Simulation summary

r²SCAN+rVV10 with HSE06 band edges gives P-6m2 MoC(10-10) on P-3m1 La2O3(01-11), fit 3 (remark: this method failed a lab check: a barrier's change between two metals on one substrate) a Φ$_{Bn}$ of 2.88 eV and a Φ$_{Bp}$ of 2.39 eV. r²SCAN+rVV10 gives a fcc Au (100)/orthorhombic BaSiN$_2$ (010) stack, lattice match 2 a shortest distance across the interface of 3.40 Å and an interfacial dipole of 3.27 eV.